PET-MAD-S 1.6 (machine-learned potential) predicts that pre-perovskite lead(II) titanate (I4/m, #87) ((001) plane strained biaxially by -1.5%) has an E_strain of 2.027 meV atom⁻¹ and a half-trace of the in-plane stress tensor (compression negative) of -1.512 GPa.